Simulation summary

Q: What does PBE0-D3(BJ)/SMD//B3LYP-D4 give for Ge–Ge bond cleavage by water in the Ge cluster model GeH(GeH$_3$)$_2$-GeH$_3$ in the aqueous phase (+3 explicit H2O, pure H2O, direct, no adduct, not the lowest path found) (remark: this method missed its lab check; rough, as a constrained structure stands in for a saddle; ωB97M-V's barriers for Ge and SiGe are far above those from measured etch rates)?
A: The Gibbs energy barrier at 25 °C (largest rise from the reactants or any minimum reached first) is 185.0 kJ/mol.

Task: estimate the PBE0-D3(BJ)/SMD//B3LYP-D4 result for the aqueous cleavage of the Si-Si bond of Si(SiH3)(OH)2-SiH3 (a cluster model of silicon) by water (helped by H3PO4) (3 further explicit waters, etchant at 1 mol/L, direct path with no adduct) (remark: this method missed its lab check).
Answer: Gibbs energy barrier at 25 °C (largest rise from the reactants or any minimum reached first) 90.0 kJ/mol and log10 of the Eyring rate per bond in s⁻¹ (25 °C, 1 mol/L of etchant) -3.0